According to r2SCAN, CrIr3 [Pmmn] has an a of 4.266 Å, a b of 5.399 Å and a c-axis lattice parameter of 4.687 Å.
At the r2SCAN level, Pd5Te2 [C2/m] shows an a of 14.04 Å, a b of 5.922 Å, a c-axis lattice parameter of 6.586 Å, a density of 10.67 g/cm³, a mean nearest-neighbour (NN) spacing of 2.707 Å and a β (conventional cell) of 116.5 deg.
According to r2SCAN, Bi substituting for Pb (next to 4 S and 2 Se) in PbSnSSe [P2/m] (1 in 8) (remark: doubtful: the cells may differ in a second way, such as a distortion that only some of them made, so their differences needn't come from the stated change) has an a of 7.363 Å, a b of 4.277 Å, a c-axis lattice parameter of 7.395 Å, an average of the 6 shortest interatomic distances from the doping site of 2.923 Å and a ΔV_atom/V_atom of 1.416 %.
At the r2SCAN+D3(BJ) level, a Sr atom occupying an In lattice site (Sr_In) in InSiTe3 [P-31m] (25% Sr) shows an a of 7.127 Å, a c-axis lattice parameter of 7.300 Å, an average of the 6 shortest interatomic distances from the doping site of 3.271 Å and a ΔV_atom/V_atom of 2.475 %.
According to r2SCAN, Hf2Ni2GaBi [I-42d] has an a of 6.040 Å, a c-axis lattice parameter of 12.02 Å, a density of 11.40 g/cm³, a mean nearest-neighbour (NN) spacing of 2.550 Å and a minimum distance between any two atoms of 2.519 Å.
At the PBEsol level, an As atom occupying a Si lattice site (As_Si) in Mn2AlSi [P4/mmm] (1 in 8) shows an a of 2.874 Å, a c-axis lattice parameter of 5.608 Å, an average of the 8 shortest interatomic distances from the doping site of 2.394 Å and a ΔV_atom/V_atom of 0.490 %.
According to r2SCAN, Ba3InO [Pm-3m] has an a of 5.504 Å.
At the r2SCAN+rVV10 level, a Cl atom occupying an I lattice site (Cl_I) in Na2TcI6 [R-3] (1 in 24) shows an a of 7.466 Å, a c-axis lattice parameter of 18.79 Å, an average of the 3 shortest interatomic distances from the doping site of 2.643 Å and a ΔV_atom/V_atom of -1.274 %.
According to r2SCAN, ScCuB [Cmcm] has an a of 3.440 Å, a b of 13.94 Å and a c-axis lattice parameter of 3.126 Å.
At the r2SCAN+D3(BJ) level, As substituting for S (site 3 of 4) in NbWS2Se2 [Cm] (1 in 8) shows an a of 25.92 Å, a b of 3.328 Å, a c-axis lattice parameter of 5.761 Å, an average of the 3 shortest interatomic distances from the doping site of 2.542 Å and a ΔV_atom/V_atom of 0.620 %.
According to r2SCAN, Fe5Al [C2/m] has an a of 4.006 Å, a b of 11.98 Å and a c-axis lattice parameter of 3.005 Å.
According to HSE06, Cl substituting for O (site 1 of 3) in La2HfO5 [C2/c] (2.5% Cl) has an a of 11.73 Å, a b of 5.632 Å, a c-axis lattice parameter of 7.999 Å, an average of the 2 shortest interatomic distances from the doping site of 2.536 Å and a ΔV_atom/V_atom of 1.971 %.
According to r2SCAN, a Ge atom occupying an Al lattice site (Ge_Al) (site 3 of 4) in Al2PAs [R3] (1 in 16) has an a of 9.681 Å, a c-axis lattice parameter of 11.90 Å, an average of the 4 shortest interatomic distances from the doping site of 2.531 Å and a ΔV_atom/V_atom of 0.256 %.
According to PBEsol, a Sc atom occupying a Nd lattice site (Sc_Nd) in CaCu5-type NdPt5 (1 in 6) has an a of 5.316 Å, a c-axis lattice parameter of 4.381 Å, an average of the 18 shortest interatomic distances from the doping site of 3.289 Å and a ΔV_atom/V_atom of -0.689 %.
At the HSE06 level, InAl3P4 [P-4m2] shows an a of 3.943 Å and a c-axis lattice parameter of 22.34 Å.
According to r2SCAN, Ba2Al2P2O [I4/mmm] has an a of 3.978 Å, a c-axis lattice parameter of 21.28 Å, a density of 4.010 g/cm³, a mean nearest-neighbour (NN) spacing of 2.495 Å and an average nearest-neighbor distance around O (CN = 4) of 1.989 Å.
At the PBEsol level, Cu substituting for Hg (site 1 of 3) in Ag4Hg3Sn2Se9 [P1] (1 in 6) shows an a of 7.334 Å, a b of 7.346 Å, a c-axis lattice parameter of 10.38 Å, an average of the 4 shortest interatomic distances from the doping site of 2.370 Å and a ΔV_atom/V_atom of -2.245 %.
At the r2SCAN level, Zr4FeCo [I422] shows an a of 6.260 Å and a c-axis lattice parameter of 5.671 Å.
According to r2SCAN, LaRhAgGa2 [P4/nmm] has an a of 4.359 Å, a c-axis lattice parameter of 10.55 Å, a density of 8.102 g/cm³, a mean nearest-neighbour (NN) spacing of 2.699 Å and a minimum distance between any two atoms of 2.475 Å.
According to HSE06, La2ZnO4 [P-1] has an a of 13.95 Å, a b of 3.805 Å and a c-axis lattice parameter of 10.07 Å.
At the r2SCAN+rVV10 level, a Pb atom occupying a Bi lattice site (Pb_Bi) (site 2 of 2) in GeBi4Se7 [P-3m1] (1 in 12) shows an a of 4.113 Å, a c-axis lattice parameter of 22.67 Å, an average of the 6 shortest interatomic distances from the doping site of 3.022 Å and a ΔV_atom/V_atom of -0.892 %.
According to r2SCAN, a Ga atom occupying a Be lattice site (Ga_Be) in Be2Hf [P6/mmm] (1 in 24) has an a of 3.798 Å, a c-axis lattice parameter of 3.167 Å, an average of the 3 shortest interatomic distances from the doping site of 2.250 Å and a ΔV_atom/V_atom of 1.143 %.
According to r2SCAN, Nb substituting for Pt (next to 6 Te) in mitrofanovite Pt3Te4 [R-3m] (1 in 12) has an a of 3.956 Å, a c-axis lattice parameter of 38.85 Å, an average of the 6 shortest interatomic distances from the doping site of 2.822 Å and a ΔV_atom/V_atom of 3.068 %.
According to r2SCAN, TaV2W2Si10 [I4/mmm] has an a of 3.186 Å and a c-axis lattice parameter of 39.30 Å.